First-principles data

1. Ta2NbN3 (space group P-62m), (10-10) surface, 17.7 Å film: RPBE density of states N(E) averaged over approximately E_F ± 0.2 eV 0.297 states/eV per atom